Calculated properties

## Sr2RuCuZn6 in #12
PBEsol results
ΔH_f: -0.11 eV atom⁻¹

## SnSiCo6Ge4 in #191
HSE06 results
remark: doubtful: it includes the strain energy of another functional's geometry
ΔH_f: 0.03 eV atom⁻¹

## Mg2Pd4Sn3 in #12
SevenNet-l3i5 (machine-learned potential) results
ΔH_f: -0.62 eV atom⁻¹

## CdPSe2S in #12, 2D slab, 1L nanosheet
r2SCAN+D3(BJ) results
ΔH_f: -0.42 eV atom⁻¹

## barium thioaluminate in #66
PBEsol results
ΔH_f: -1.51 eV atom⁻¹

## Ti3VTe8 in R-3m
r2SCAN results
remark: doubtful: it includes the strain energy of another functional's geometry
ΔH_f: -0.72 eV atom⁻¹

## Ti2ZrMoSeS7 in #8
PET-OMat-S (machine-learned potential) results
remark: doubtful: it includes the strain energy of another functional's geometry
ΔH_f: -1.12 eV atom⁻¹

## La6Co2Pd in #162
PBEsol results
ΔH_f: -0.16 eV atom⁻¹